Task: estimate the ωB97M-V//ωB97X-D3(BJ) result for gaseous WCl3 (name: tungsten trichloride).
Answer: anion relaxation energy (E$_{relaxed}$ − E$_{neutral}$ geometry) -0.48 eV

Q: What does ωB97M-V//ωB97X-D3(BJ) give for gaseous MnH(CO) (name: carbonylhydridomanganese) (remark: spin-contaminated)?
A: The anion relaxation energy (E$_{relaxed}$ − E$_{neutral}$ geometry) is -0.03 eV.

Task: estimate the ωB97M-V//ωB97X-D3(BJ) result for gaseous Fe(PF3)3 (name: tris(trifluorophosphine)iron) (remark: a ground state's spin is unsure).
Answer: anion relaxation energy (E$_{relaxed}$ − E$_{neutral}$ geometry) -0.26 eV

Task: estimate the ωB97M-V//ωB97X-D3(BJ) result for gaseous IrCl3(OH) (name: trichloro(hydroxo)iridium).
Answer: anion relaxation energy (E$_{relaxed}$ − E$_{neutral}$ geometry) -0.19 eV

Task: estimate the ωB97M-V//ωB97X-D3(BJ) result for gaseous La(NH2) (name: amidolanthanum).
Answer: anion relaxation energy (E$_{relaxed}$ − E$_{neutral}$ geometry) -0.01 eV

Q: What does ωB97M-V//ωB97X-D3(BJ) give for gaseous Rh(N2) (name: (dinitrogen)rhodium) (remark: spin-contaminated)?
A: The anion relaxation energy (E$_{relaxed}$ − E$_{neutral}$ geometry) is -0.13 eV.

Task: estimate the ωB97M-V//ωB97X-D3(BJ) result for gaseous CrCl3 (name: chromium trichloride).
Answer: anion relaxation energy (E$_{relaxed}$ − E$_{neutral}$ geometry) -0.71 eV

Q: What does ωB97M-V//ωB97X-D3(BJ) give for gaseous CoOF2 (name: difluorooxocobalt)?
A: The anion relaxation energy (E$_{relaxed}$ − E$_{neutral}$ geometry) is -0.98 eV.

Q: What does ωB97M-V//ωB97X-D3(BJ) give for gaseous RuCl2(CO) (name: carbonyldichlororuthenium)?
A: The anion relaxation energy (E$_{relaxed}$ − E$_{neutral}$ geometry) is -0.14 eV.

Task: estimate the ωB97M-V//ωB97X-D3(BJ) result for gaseous NCl (name: nitrogen monochloride) (remark: the ion is at best metastable).
Answer: anion relaxation energy (E$_{relaxed}$ − E$_{neutral}$ geometry) -0.17 eV

Q: What does ωB97M-V//ωB97X-D3(BJ) give for gaseous Ru(OAc) (name: (acetato)ruthenium) (remark: not a one-electron transition, so may not be a spectrum's first strong band)?
A: The anion relaxation energy (E$_{relaxed}$ − E$_{neutral}$ geometry) is -0.10 eV.

Q: What does ωB97M-V//ωB97X-D3(BJ) give for gaseous Mo(O)H (name: hydridooxomolybdenum) (remark: a ground state's spin is unsure)?
A: The anion relaxation energy (E$_{relaxed}$ − E$_{neutral}$ geometry) is -0.09 eV.

Q: What does ωB97M-V//ωB97X-D3(BJ) give for gaseous CoCp(C2H4) (name: (cyclopentadienyl)(ethylene)cobalt) (remark: spin-contaminated)?
A: The anion relaxation energy (E$_{relaxed}$ − E$_{neutral}$ geometry) is -0.29 eV.

Task: estimate the ωB97M-V//ωB97X-D3(BJ) result for gaseous TiF2(NH3) (name: amminedifluorotitanium) (remark: spin-contaminated).
Answer: anion relaxation energy (E$_{relaxed}$ − E$_{neutral}$ geometry) -0.04 eV

Q: What does ωB97M-V//ωB97X-D3(BJ) give for gaseous NbF4 (name: niobium tetrafluoride) (remark: spin-contaminated)?
A: The anion relaxation energy (E$_{relaxed}$ − E$_{neutral}$ geometry) is -1.03 eV.

Task: estimate the ωB97M-V//ωB97X-D3(BJ) result for gaseous WO2I (name: iododioxotungsten) (remark: spin-contaminated).
Answer: anion relaxation energy (E$_{relaxed}$ − E$_{neutral}$ geometry) -0.21 eV